Calculated properties

When the (010) face of intermetallic PtNi4CuAl4 (space group No. 38) (5.7 Å thick layer) is calculated with HSE (remark: doubtful: it includes the strain energy of another functional's geometry), the surface energy is 1.89 J/m2.
We ran GGA-PBEsol on the (100) surface of K2CdSnS4 (space group I-4) (18.1 Å film) and found that its surface energy is 0.24 J/m2.
We ran GGA-PBEsol on the (10-10) face of intermetallic ThPtAl (space group No. 189) (18.7 Å thick layer) and found that its surface energy is 1.66 J/m2.
We ran HISS+SOC on the (010) face of platinum dibismuthide (space group No. 58) (10.2 Å thick layer) (remark: doubtful: it includes the strain energy of another functional's geometry) and found that its surface energy is 0.64 J/m2.